Simulation summary

## CdAt3 (C2)
DFT-LDA results
θD^el: 85.08 K

## LaGdLu2Co4Si4 (Imm2)
DFT (PBEsol) results
enthalpy of formation: -0.76 eV per atom

## ScAl4P5 (I-4)
SevenNet-l3i5 (machine-learned potential) results
C44: 40.14 GPa
isotropic Poisson ratio (VRH): 0.340
aggregate compressional wave velocity VP: 7.279 km s⁻¹
polycrystalline transverse sound velocity: 3.585 km s⁻¹
θD^el: 427.7 K

## HfTeF2 (R3m)
PET-MAD-S 1.6 (machine-learned potential) results
cell volume per atom: 16.3 Å³ per atom